Sn_3 cluster on monolayer MoTe₂, lowest form found, unreacted with the surface by GGA-PBEsol (remark: the same calculation in r2SCAN+rVV10 missed its lab check; the program warned about an electronic state) → binding energy per atom against free atoms (positive if bound) 2.53 eV
a 2-atom Re cluster on α-cristobalite SiO2(101) with 2.4 OSiMe3 and 2.4 OH per nm², lowest form found, unreacted with the surface by HSE06+D3(BJ)//r2SCAN+rVV10 (remark: the same calculation in r2SCAN+rVV10 missed its lab check; may include a change of the surface itself; an atom lies within the surface; rests on an intact structure that is metastable against reacting with the surface) → binding energy per atom against free atoms (positive if bound) 1.87 eV
Pd_6 on β-Si₃N₄(101̄0) (4.5 NH₂ nm⁻² and 4.5 NH nm⁻²), lowest form found, unreacted with the surface by r2SCAN+rVV10 (remark: this method missed its lab check; an atom lies within the surface) → binding energy per atom against free atoms (positive if bound) 2.84 eV, energy to split into adsorbed clusters of 4 and 2 atoms 1.99 eV, energy to split into adsorbed clusters of 3 and 3 atoms 2.59 eV
Bi_2 on the Ru(0001) surface with θ_H = 1 ML in fcc hollows, lowest form found, unreacted with the surface by GGA-PBEsol (remark: the same calculation in r2SCAN+rVV10 missed its lab check) → binding energy per atom against free atoms (positive if bound) 3.34 eV
Sn_2 on clean Ge(100)-p(2×2) with buckled dimers, lowest form found, unreacted with the surface by GGA-PBEsol (remark: the same calculation in r2SCAN+rVV10 missed its lab check; the program warned about an electronic state) → binding energy per atom against free atoms (positive if bound) 3.66 eV